Calculated properties

Compound	Symmetry	measured	Functional	C44 [GPa]
rhombohedral bismuth arsenide Bi5As3	R3m	-	PET-OMAD-S (machine-learned potential)	21.17
B2 NiTi	-	C44 = 40 GPa (B2)	GGA-PBEsol	52.46